Computed values

Crystal  Case  Method  Remark  Result
silicon (100)-(2×1) with a single fluorine on each dimer atom  etch step (*Si)2(*SiF)SiF + HF(g) → (*Si)2SiF2 + *SiHF (HF breaking the Si-Si dimer bond), cell area 1.18 nm²  r2SCAN+rVV10  this method missed its lab check on barriers  activation barrier (from the adsorbed state) 1.47 eV; transition-state energy (relative to the separated reactants) 1.13 eV; reverse barrier 2.82 eV; overall barrier (largest rise from any state to a later one) 1.47 eV
a-SiO2 slab with 4.1 surface OH per nm²  reaction O-[C5H13O2Si]* + Hf(OtBu)4 → O-Hf(OtBu)3* + [C5H13O2Si]OtBu (Hf(OtBu)4 = tetrakis(tert-butoxo)hafnium) at a full inhibitor layer of trimethoxy(propyl)silane (bound by Si(nPr)(OMe)3 + H* → SiC5H13O2* + CH4O; 2.8 per nm²), less one molecule per cell,, supercell area of 1.45 nm²  HSE06-D3(BJ)//r2SCAN+rVV10  not checked against measurements; an unconfirmed saddle; crowded by its periodic images; one patch of a glass that a learned potential made; the slab has a lower form  activation barrier (from the adsorbed state) 2.66 eV